Simulation summary

Task: estimate the GW (G0W0 from PBE) result for trigonal ScYN2 (space group P3m1, no. 156).
Answer: calculated direct gap Eg,dir 2.849 eV

Q: What does PET-OMAD-S+D3(BJ) (machine-learned potential) give for chalcopyrite CuGaSe2 ((001) plane strained biaxially by -1.5%)?
A: The wavenumber of the lowest-lying optical phonon at the Brillouin zone centre (negative if imaginary) is 51.59 1/cm.

Q: What does PET-OMAD-S (machine-learned potential) give for orthorhombic MgCdF4 (space group Cmmm, no. 65) ((010) plane strained biaxially by -1.5%)?
A: The strain energy is 4.693 meV per atom and the mean in-plane stress (negative in compression) is -3.956 GPa.

Task: estimate the r2SCAN meta-GGA result for Li3Cr3CoO8 (space group C2/m).
Answer: highest spin moment of any atom 2.810 μ_B